Calculated properties

| formula | space group | case | theory | DOS within ~0.4 eV of E_F [states/eV per atom] |
|---|---|---|---|---|
| Cu₁₄InGa | P4/mmm | neutral copper vacancy (site 3 of 5), 32 atoms per supercell | PBEsol | 0.305 |